r²SCAN predicts that the ScAgSe2 (10-10) surface [P-3m1, trigonal] (16.7 Å thick) has a CBM depth below vacuum of 4.55 eV.
HSE06@PBE gives a nanosheet of ordered In0.5Ga0.5Se [P3m1, trigonal] (2-layer-thick film) a CBM depth below vacuum of 4.29 eV.
r2SCAN+D3(BJ)-ATM predicts that the ZnSeF (100) surface [C2, monoclinic] (13.6 Å thick) has a CBM depth below vacuum of 4.28 eV.
HSE06 predicts that the ordered GaAs0.5Sb0.5 (100) surface [Pmn21, orthorhombic] (10.4 Å thick) has a CBM depth below vacuum of 3.88 eV.
LDA predicts that a sheet of SbAt3 [R-3] (3 layers) has a CBM depth below vacuum of 4.25 eV.
HISS+SOC predicts that a nanosheet of Pt3Se4Te2 [Cm, monoclinic] (1-layer) (remark: doubtful: this k-mesh is coarse for a metal) has a CBM depth below vacuum of 3.89 eV.
HSE06 predicts that the Rb2LiCrBr6 (10-10) surface [P-3m1, trigonal] (6.3 Å thick) has a CBM depth below vacuum of 3.35 eV.
HSE06+D3 gives a sheet of Bi2Sb2STe5 [P2/m] (1 layer) a CBM depth below vacuum of 4.36 eV.
r2SCAN+D3(BJ) predicts that a nanosheet of ScSe2 [P-1, triclinic] (3-layer-thick film) has a CBM depth below vacuum of 4.76 eV.
rev-vdW-DF2 gives the CuAl2Se3I (010) surface [Cm, monoclinic] (5.8 Å thick) a CBM depth below vacuum of 4.70 eV.
LDA gives a nanosheet of PbGe2Br6 a CBM depth below vacuum of 4.55 eV.
HSE06 predicts that the Cd5SSe2Te2 (010) surface [Cm, monoclinic] (6.6 Å thick) has a CBM depth below vacuum of 3.70 eV.